Computed values

When the reaction Hf(N(CH3)2)3(NH2)(Cp)* → Hf(N(CH3)2)3(Cp)* + NH2* on Hf/N-terminated HfN(100) is calculated with harmonic transition-state theory on optB88-vdW//rev-vdW-DF2 (remark: the same calculation in rev-vdW-DF2 missed its lab check on barriers; only an estimate, as no saddle converged), the log10 of the forward rate constant in s⁻¹ at 200 °C is 3.6, the log10 of the forward rate constant in s⁻¹ at 300 °C is 5.2, the log10 of the forward rate constant in s⁻¹ at 400 °C is 6.4 and the log10 of the site-normalized backward rate constant in s⁻¹ at unit coverages, 300 °C is 10.4.
We ran harmonic transition-state theory on optB88-vdW//rev-vdW-DF2 on Rh(acac)(CO)* → Rh(acac)* + CO* on the Rh(100) surface (acac: acetylacetonate) (remark: the same calculation in rev-vdW-DF2 missed its lab check on barriers) and found that its log10 of the forward rate constant in s⁻¹ at 200 °C is 8.0, its log10 of the forward rate constant in s⁻¹ at 300 °C is 8.8, its log10 of the forward rate constant in s⁻¹ at 400 °C is 9.5 and its log10 of the site-normalized backward rate constant in s⁻¹ at unit coverages, 300 °C is 9.9.
We ran harmonic transition-state theory on r2SCAN+rVV10//rev-vdW-DF2 on the reaction H2O* → OH* + H* on Mo(110) precovered with 3.6 PF3 per nm² (1.12 nm² cell) (remark: the same calculation in rev-vdW-DF2 missed its lab check on clean surfaces' barriers) and found that its log10 of the forward rate constant in s⁻¹ at 200 °C is 9.0, its log10 of the forward rate constant in s⁻¹ at 300 °C is 9.8, its log10 of the forward rate constant in s⁻¹ at 400 °C is 10.3 and its log10 of the site-normalized backward rate constant in s⁻¹ at unit coverages, 300 °C is -3.3.
We ran harmonic transition-state theory on optB88-vdW//rev-vdW-DF2 on the reaction Si3H8* → SiH3SiHSiH3* + H* on Si-terminated TaSi2(10-12) precovered with 7.9 Br per nm² (1.53 nm² cell) (remark: the same calculation in rev-vdW-DF2 missed its lab check on clean surfaces' barriers; the surface itself rearranges; an adsorbed state may be short-lived; it may split as it lands; the layer has a lower arrangement that the search missed; the layer rearranges into a higher form than its reference, and a lower one may exist; may include a further rebuilding of the surface; only an estimate, as no saddle converged) and found that its log10 of the forward rate constant in s⁻¹ at 200 °C is -8.6, its log10 of the forward rate constant in s⁻¹ at 300 °C is -5.1 and its log10 of the forward rate constant in s⁻¹ at 400 °C is -2.6.
We ran harmonic transition-state theory on rev-vdW-DF2 on the elementary step Al(C2H5)2Cl* → Al(C2H5)Cl* + C2H5* on the Al-terminated D0₂₃-ZrAl3(110) slab (remark: this method missed its lab check on barriers; no saddle was found on the path) and found that its log10 of the forward rate constant in s⁻¹ at 200 °C is 12.9, its log10 of the forward rate constant in s⁻¹ at 300 °C is 13.0, its log10 of the forward rate constant in s⁻¹ at 400 °C is 13.0, its log10 of the site-normalized backward rate constant in s⁻¹ at unit coverages, 300 °C is 11.5 and its log10 of the reactive sticking coefficient at 300 °C is 0.0.
We ran harmonic transition-state theory on RPBE//rev-vdW-DF2 on the elementary step CHC(C)NCCHN* → CHC(C)N* + CCHN* on CoSi2(110) with mixed Co/Si termination and found that its log10 of the forward rate constant in s⁻¹ at 200 °C is 5.4, its log10 of the forward rate constant in s⁻¹ at 300 °C is 6.8, its log10 of the forward rate constant in s⁻¹ at 400 °C is 7.8 and its log10 of the site-normalized backward rate constant in s⁻¹ at unit coverages, 300 °C is -2.8.
When the reaction CH3CH(CH3)OH* → CH3CH(CH2)OH* + H* on Ir(111) precovered with 2.9 PF3 per nm² (1.03 nm² cell) is calculated with harmonic transition-state theory on r2SCAN+rVV10//rev-vdW-DF2 (remark: the same calculation in rev-vdW-DF2 missed its lab check on clean surfaces' barriers; may be too fast, as any rise to the separated fragments isn't counted), the log10 of the forward rate constant in s⁻¹ at 200 °C is 6.6, the log10 of the forward rate constant in s⁻¹ at 300 °C is 7.5 and the log10 of the forward rate constant in s⁻¹ at 400 °C is 8.1.
We ran harmonic transition-state theory on rev-vdW-DF2 on the reaction HF* → F* + H* on Si-terminated C54-TiSi2(111) precovered with 15.4 F per nm² (1.36 nm² cell) (remark: this method missed its lab check on clean surfaces' barriers; the surface itself rearranges; the layer rearranges into a lower form than its reference; the layer has a lower arrangement that the search missed; counts from the reactant's rearranged layer; may include a further rebuilding of the surface) and found that its log10 of the forward rate constant in s⁻¹ at 200 °C is 7.2, its log10 of the forward rate constant in s⁻¹ at 300 °C is 8.0 and its log10 of the forward rate constant in s⁻¹ at 400 °C is 8.6.
When the reaction AlH3(N(CH3)3)* → AlH2(N(CH3)3)* + H* on Al/Co-terminated CoAl(110) precovered with 3.3 PF3 per nm² (0.91 nm² cell) is calculated with harmonic transition-state theory on rev-vdW-DF2 (remark: this method missed its lab check on clean surfaces' barriers; may be too fast, as any rise to the separated fragments isn't counted), the log10 of the forward rate constant in s⁻¹ at 200 °C is 13.0, the log10 of the forward rate constant in s⁻¹ at 300 °C is 13.1, the log10 of the forward rate constant in s⁻¹ at 400 °C is 13.1 and the log10 of the unblocked reaction probability per gas-surface encounter at 300 °C (no blocking by the layer) is 0.0.
When the reaction Cu(dmap)2* → Cu(CH3N(CH3)CH2CH(CH2)O)(dmap)* + H* on Al-terminated θ-CuAl2(001) precovered with 3.8 CH3 per nm² (1.83 nm² cell, dmap: 1-dimethylamino-2-propoxide) is calculated with harmonic transition-state theory on r2SCAN+rVV10//rev-vdW-DF2 (remark: the same calculation in rev-vdW-DF2 missed its lab check on clean surfaces' barriers; the surface itself rearranges; the layer rearranges into a higher form than its reference, and a lower one may exist; a pose with a barely broken bond is lower; an adsorbed state may be short-lived; the search may have missed a lower arrangement of the layer; may be too fast, as any rise to the separated fragments isn't counted), the log10 of the forward rate constant in s⁻¹ at 200 °C is -1.5, the log10 of the forward rate constant in s⁻¹ at 300 °C is 1.0 and the log10 of the forward rate constant in s⁻¹ at 400 °C is 2.8.
We ran harmonic transition-state theory on optB88-vdW//rev-vdW-DF2 on the reaction SiH3CH3* → CH3* + SiH3* on Ni-terminated δ-Ni2Si(100) (axes b < a < c) precovered with 5.7 CO per nm² (1.05 nm² cell) (remark: the same calculation in rev-vdW-DF2 missed its lab check on clean surfaces' barriers; the layer rearranges into a higher form than its reference, and a lower one may exist; only an estimate, as no saddle converged) and found that its log10 of the forward rate constant in s⁻¹ at 200 °C is -8.0, its log10 of the forward rate constant in s⁻¹ at 300 °C is -4.5, its log10 of the forward rate constant in s⁻¹ at 400 °C is -2.0, its log10 of the site-normalized backward rate constant in s⁻¹ at unit coverages, 300 °C is -0.7 and its log10 of the unblocked reaction probability per gas-surface encounter at 300 °C (no blocking by the layer) is -9.8.
We ran harmonic transition-state theory on r2SCAN+rVV10//rev-vdW-DF2 on RuCl4* + H* → RuCl3* + HCl* on Al-terminated RuAl(100) with a H precoverage of 16.7 per nm² (1.07 nm² cell) (remark: the same calculation in rev-vdW-DF2 missed its lab check on clean surfaces' barriers; the layer rearranges into a higher form than its reference, and a lower one may exist; it may split as it lands; the barrier may be too high, as the path starts above the reactants' lowest state; only an estimate, as no saddle converged; may be too fast, as any rise to the separated fragments isn't counted; further bonds break past the saddle) and found that its log₁₀(k1/s⁻¹), forward step, per site with θ = 1 for each adsorbed reactant, T = 200 °C is -36.1, its log₁₀(k1/s⁻¹), forward step, per site with θ = 1 for each adsorbed reactant, T = 300 °C is -27.5 and its log₁₀(k1/s⁻¹), forward step, per site with θ = 1 for each adsorbed reactant, T = 400 °C is -21.5.
When the elementary step Ti(C6H6)2* → Ti(C6H6)* + C6H6* on TiN(100) with mixed N/Ti termination is calculated with harmonic transition-state theory on RPBE//rev-vdW-DF2 (remark: the path may rise further; only an estimate, as no saddle converged; the reactant is unbound in this method, so this means little), the log10 of the forward rate constant in s⁻¹ at 200 °C is -5.3, the log10 of the forward rate constant in s⁻¹ at 300 °C is -1.9 and the log10 of the forward rate constant in s⁻¹ at 400 °C is 0.4.
When the reaction Al(CH2CHCH2)(N(CH3)2)2* → Al(CH2CHCH2)(N(CH3)2)* + N(CH3)2* on Al-terminated Ni2Al3(10-11) is calculated with harmonic transition-state theory on r2SCAN+rVV10//rev-vdW-DF2 (remark: the same calculation in rev-vdW-DF2 missed its lab check on barriers), the log10 of the forward rate constant in s⁻¹ at 200 °C is 5.9, the log10 of the forward rate constant in s⁻¹ at 300 °C is 7.1, the log10 of the forward rate constant in s⁻¹ at 400 °C is 8.0, the log10 of the site-normalized backward rate constant in s⁻¹ at unit coverages, 300 °C is 1.1 and the log10 of the reactive sticking coefficient at 300 °C is 0.0.
We ran harmonic transition-state theory on rev-vdW-DF2 on dissociation of adsorbed cyclo[CH(O)CH2CH2CHCHCH2CH2CH] into cyclo[C(O)CH2CH2CHCHCH2CH2CH]* and H* on Pt(111) (remark: this method missed its lab check on barriers; the barrier may be far too high, as the top wasn't joined to the reactant; no saddle, as the path falls straight to the products) and found that its log10 of the forward rate constant in s⁻¹ at 200 °C is 11.3, its log10 of the forward rate constant in s⁻¹ at 300 °C is 11.7, its log10 of the forward rate constant in s⁻¹ at 400 °C is 12.0 and its log10 of the site-normalized backward rate constant in s⁻¹ at unit coverages, 300 °C is 2.7.
We ran harmonic transition-state theory on optB88-vdW//rev-vdW-DF2 on IrF6* → IrF5* + F* on Al/Ir-terminated IrAl(110) with 2.9 preadsorbed CH3CH(CH2)CH3 per nm² (1.02 nm² cell) (remark: the same calculation in rev-vdW-DF2 missed its lab check on clean surfaces' barriers; may be too fast, as any rise to the separated fragments isn't counted) and found that its log10 of the forward rate constant in s⁻¹ at 200 °C is 11.4, its log10 of the forward rate constant in s⁻¹ at 300 °C is 11.7 and its log10 of the forward rate constant in s⁻¹ at 400 °C is 11.8.